DFT results

| compound | symmetry | case | theory | remark | result |
|---|---|---|---|---|---|
| ordered Si0.5Ge0.375Sn0.125 | Pm | -1.5% (100) biaxial strain | PET-MAD-S 1.6 (machine-learned potential) | - | energy relative to the unstrained cell 5.457 meV/atom; mean in-plane stress, positive in tension -2.672 GPa |
| Co2Ni3Si10 | I4/mmm | ε_biax = -2.25% in the (001) plane, all other strains zero | GFN1-xTB (tight binding) | - | energy relative to the unstrained cell 12.04 meV/atom; mean in-plane stress, positive in tension -6.515 GPa |
| Sr2TiRuO6 | I4/m | +0.5% (100) biaxial strain | MACE-MPA-0 (machine-learned potential) | - | energy relative to the unstrained cell 0.489 meV/atom; mean in-plane stress, positive in tension 1.257 GPa |
| willemite-II Si3N4 | I-43d | ε_biax = +3% in the (001) plane, all other strains zero | PBE | - | energy relative to the unstrained cell 29.02 meV/atom; mean in-plane stress, positive in tension 15.27 GPa |
| YSc2N3 | P-3m1 | -1.6% uniaxial deformation along [1-100] | PET-OMAD-S+D3(BJ) (machine-learned potential) | - | energy relative to the unstrained cell 3.484 meV/atom; uniaxial stress, positive in tension -5.940 GPa |
| NiCuAl2 | P4/mmm | +3% uniaxial deformation along [001] | PBEsol | doubtful | energy relative to the unstrained cell 2.176 meV/atom |
| Li2PtPdZn4 | R-3m | -2% uniaxial deformation along [11-20] | MACE-MPA-0 (machine-learned potential) | - | energy relative to the unstrained cell 0.260 meV/atom; uniaxial stress, positive in tension -0.126 GPa |
| TiO2 | Pnma | -4.5% biaxial strain in the (001) plane | MACE-MPA-0 (machine-learned potential) | doubtful | energy relative to the unstrained cell 15.05 meV/atom; mean in-plane stress, positive in tension -1.617 GPa |
| InAs | - | -1% (001) biaxial strain | GFN1-xTB (tight binding) | - | energy relative to the unstrained cell 0.748 meV/atom; mean in-plane stress, positive in tension -0.452 GPa |
| SiO2 | P1 | ε_biax = +2% in the (001) plane, all other strains zero | non-SCC DFTB (tight binding) | - | energy relative to the unstrained cell 5.927 meV/atom; mean in-plane stress, positive in tension 2.929 GPa |
| SrCaZrTiO6 | I-4 | -2% uniaxial deformation along [100] | rigid-ion Morse (force field) | - | energy relative to the unstrained cell 3.328 meV/atom; uniaxial stress, positive in tension -4.223 GPa |
| t-ZrO2 | - | +1% uniaxial deformation along [001] | rigid-ion Morse (force field) | doubtful | energy relative to the unstrained cell 2.105 meV/atom; uniaxial stress, positive in tension 6.187 GPa |